Simulation summary

[RPBE//rev-vdW-DF2] dissociation of adsorbed CH₃CH₂I into adsorbed CH₂CH₂I and H on Ru(0001) with 1.9 preadsorbed Cp ligands per nm², 1.59 nm² surface supercell (remark: the saddle is mainly another motion than the bond's breaking; a reactant or product has no intact minimum; further bonds break past the saddle): activation barrier from the adsorbed reactant = 0.23 eV
[r²SCAN+rVV10//rev-vdW-DF2] the reaction Al(dmap)I2* → AlI2* + dmap* on Al/Cu-terminated η2-CuAl(001) (axes b < c < a), dmap: 1-dimethylamino-2-propoxide (remark: the same calculation in rev-vdW-DF2 missed its lab check): activation barrier from the adsorbed reactant = 0.99 eV, energy of the transition state relative to the gas-phase reactant = -1.60 eV
[rev-vdW-DF2] surface reaction SiHCl₃* → SiHCl₂* + Cl* on silicon-terminated NiSi₂(111) precovered with 7.8 CO/nm², 1.15 nm² surface supercell (remark: this method missed its lab check on clean surfaces' barriers; the surface itself rearranges; the layer rearranges into a lower form than its reference; the layer has a lower arrangement that the search missed; counts from the reactant's rearranged layer; the top may be too high, as its layer is in a higher form than the reactant's; the layer is metastable; the barrier may be too low, as DFT didn't follow the whole path): activation barrier from the adsorbed reactant = 2.17 eV
[optB88-vdW//rev-vdW-DF2] breakup of adsorbed acac into adsorbed CH₃CCHC(CH₃)O and adsorbed O on the Al-terminated NiAl(100) facet, acac: acetylacetonate (remark: the same calculation in rev-vdW-DF2 missed its lab check): activation barrier from the adsorbed reactant = 0.19 eV
[RPBE//rev-vdW-DF2] reaction Ru(Me-amd)2(CO)* → Ru(Me-amd)2* + CO* on Al/Ru-terminated RuAl(110), Me-amd: N,N'-dimethylacetamidinate (remark: the saddle has no imaginary mode on a rigid slab; the barrier may be too low, as DFT didn't follow the whole path; the top lies below the separated reactants or products): activation barrier from the adsorbed reactant = -0.16 eV
[r²SCAN+rVV10//rev-vdW-DF2] dissociation of adsorbed Al(CH₃)₃ into adsorbed Al(CH₃)₂ and CH₃ on the Al/Co-terminated CoAl(110) surface bearing 6.6 Cl atoms per nm², 0.91 nm² surface supercell (remark: the same calculation in rev-vdW-DF2 missed its lab check on clean surfaces' barriers; the saddle has no imaginary mode on a rigid slab; the energy of spin polarization is rev-vdW-DF2's; the layer rearranges into a higher form than its reference, and a lower one may exist; the slab's lower magnetic state isn't used; DFT didn't follow the whole path): activation barrier from the adsorbed reactant = 0.11 eV, reverse activation barrier from the separately adsorbed products = 0.89 eV
[rev-vdW-DF2] dissociation of adsorbed Hf(NH)F into adsorbed HfNF and H on the Hf/N-terminated HfN(100) surface (remark: this method missed its lab check; the barrier may be too low, as DFT didn't follow the whole path): activation barrier from the adsorbed reactant = 1.19 eV
[optB88-vdW//rev-vdW-DF2] CH₃CH₂I(a) → CH₃CHI(a) + H(a) on the Mo(110) surface with a preadsorbed chlorine density of 8.9 atoms/nm², 1.12 nm² surface supercell (remark: the same calculation in rev-vdW-DF2 missed its lab check on clean surfaces' barriers; the layer rearranges into a higher form than its reference, and a lower one may exist): activation barrier from the adsorbed reactant = 2.04 eV, reverse activation barrier from the separately adsorbed products = 0.48 eV, energy of the transition state relative to the gas-phase reactant = 1.61 eV
[rev-vdW-DF2] reaction Al(CH3CH(CH2)CH3)2(dmap)* → Al(CH3CH(CH2)CH3)2* + dmap* on Al-terminated Ni2Al3(10-11), dmap: 1-dimethylamino-2-propoxide (remark: this method missed its lab check): activation barrier from the adsorbed reactant = 0.64 eV, energy of the transition state relative to the gas-phase reactant = -1.36 eV
[RPBE//rev-vdW-DF2] reaction HCHO* → HCO* + H* on Ir(111) precovered with 1.9 hfac per nm², 1.61 nm² cell, hfac: hexafluoroacetylacetonate (remark: the saddle is mainly another motion than the bond's breaking): activation barrier from the adsorbed reactant = 0.59 eV, reverse activation barrier from the separately adsorbed products = 1.20 eV
[rev-vdW-DF2] the reaction cyclo[CH(SiCl)CHCHCHCH]* → cyclo[CH(Si)CHCHCHCH]* + Cl* on Si/Ti-terminated Ti5Si3(0001) (remark: this method missed its lab check; the program warned about an electronic state): activation barrier from the adsorbed reactant = 0.02 eV
[optB88-vdW//rev-vdW-DF2] reaction HI* → H* + I* on Rh(111) precovered with 1.9 acac per nm², 1.57 nm² cell, acac: acetylacetonate (remark: the same calculation in rev-vdW-DF2 missed its lab check on clean surfaces' barriers; the saddle is mainly another motion than the bond's breaking): activation barrier from the adsorbed reactant = 0.05 eV, reverse activation barrier from the separately adsorbed products = 1.96 eV
[rev-vdW-DF2] elementary step Mo(NH₂)(PF₃)₄* → Mo(NH₂)(PF₃)₃* + PF₃* on the Mo/N termination of β-Mo₂N(001) (remark: this method missed its lab check; only an estimate, as no saddle converged): activation barrier from the adsorbed reactant = 0.08 eV
[rev-vdW-DF2] the reaction Ti(N(CH3)2)2Cl2* → Ti(N(CH3)2)2Cl* + Cl* on Si-terminated C54-TiSi2(111) precovered with 3.7 N(CH3)2 per nm², 1.36 nm² cell (remark: this method missed its lab check on clean surfaces' barriers; the saddle has no imaginary mode on a rigid slab; the surface itself rearranges; the layer rearranges into a higher form than its reference, and a lower one may exist): activation barrier from the adsorbed reactant = 1.88 eV, energy of the transition state relative to the gas-phase reactant = 1.40 eV
[RPBE//rev-vdW-DF2] reaction TaH3(cyclo[CCHCHCHCH])(Cp)* → TaH3(Cp)* + cyclo[CCHCHCHCH]* on N-terminated ε-TaN(10-11) (remark: an adsorbate's ring lies on the surface, and has nearly left its metal; the saddle has no imaginary mode on a rigid slab; the barrier may be too low, as DFT didn't follow the whole path): activation barrier from the adsorbed reactant = 0.80 eV
[optB88-vdW//rev-vdW-DF2] loss of one H atom from adsorbed CCHCHCHC to the surface, forming CCHCHCC* and H*, on Si-terminated Mo₅Si₃(110) (remark: the same calculation in rev-vdW-DF2 missed its lab check; the barrier may be too low, as DFT didn't follow the whole path; a much lower path may exist): activation barrier from the adsorbed reactant = 1.49 eV
[rev-vdW-DF2] the reaction CHOH* → COH* + H* on Mo/Si-terminated tetragonal MoSi2(110) (remark: this method missed its lab check): activation barrier from the adsorbed reactant = 0.32 eV
[rev-vdW-DF2] reaction Pt(CH3)3(Cp)* → Pt(CH3)2(Cp)* + CH3* on Si-terminated PtSi(011) (axes b < a < c) precovered with 2.5 H per nm², 1.58 nm² surface supercell (remark: this method missed its lab check on clean surfaces' barriers; only an estimate, as no saddle converged): activation barrier from the adsorbed reactant = 0.52 eV
[optB88-vdW//rev-vdW-DF2] the reaction Co(EtCp)2* → Co(cyclo[C(CHCH3)CHCHCHCH])(EtCp)* + H* on Si-terminated CoSi2(111) precovered with 16.1 Si per nm², 1.49 nm² cell (remark: the same calculation in rev-vdW-DF2 missed its lab check on clean surfaces' barriers): activation barrier from the adsorbed reactant = 1.24 eV, energy of the transition state relative to the gas-phase reactant = -0.61 eV
[optB88-vdW//rev-vdW-DF2] the reaction Al(CH3CH(CH2)CH3)3* → Al(CH3CH(CH2)CH3)2* + CH3CH(CH2)CH3* on Al/Sc-terminated Al3Sc(111) precovered with 2.5 CH3CH(CH2)CH3 per nm², 2.03 nm² cell (remark: the same calculation in rev-vdW-DF2 missed its lab check on clean surfaces' barriers): activation barrier from the adsorbed reactant = 0.37 eV, energy of the transition state less that on the clean surface, both relative to the gas = 0.27 eV
[rev-vdW-DF2] reaction Pt(Cp)* → Pt* + (Cp)* on Pt(111) (remark: this method missed its lab check): activation barrier from the adsorbed reactant = 0.50 eV
[RPBE//rev-vdW-DF2] the reaction HMe-amd* → Me-amd* + H* on Al/Cu-terminated θ-CuAl2(101), HMe-amd: N,N'-dimethylacetamidine, Me-amd: N,N'-dimethylacetamidinate: activation barrier from the adsorbed reactant = 1.01 eV, energy of the transition state relative to the gas-phase reactant = 0.51 eV
[optB88-vdW//rev-vdW-DF2] Si₂Cl₆(ads) → SiCl₂SiCl₃(ads) + Cl(ads) on Si-terminated Mo₃Si(110) at an Cl precoverage of 7.4 nm⁻², 1.35 nm² surface supercell (remark: the same calculation in rev-vdW-DF2 missed its lab check on clean surfaces' barriers; the barrier may be too high, as the path starts above the reactants' lowest state; the layer rearranges into a higher form than its reference, and a lower one may exist): activation barrier from the adsorbed reactant = 2.24 eV, energy of the transition state relative to the gas-phase reactant = 1.59 eV
[RPBE//rev-vdW-DF2] Me-amd* + BH₂* formation from BH₂N(C(CH₃)(NCH₃))(CH₃)* on a (0001)-oriented Co surface, Me-amd: N,N'-dimethylacetamidinate (remark: a lower, chelated state may have been missed): activation barrier from the adsorbed reactant = 0.85 eV